Simulation summary

| Crystal | Symmetry | System | Theory | Workfunction [eV] |
|---|---|---|---|---|
| Pt4Rh | - | (110) surface slab, around 9 Å thick, {210} surface in the parent cubic setting, substitutional Ni on the outermost Pt sites | PBEsol+SOC | 5.1 |
| AuBiSn | F-43m | (1 1 0) facet, 12.1 Å thick layer | HSE06 | 4.2 |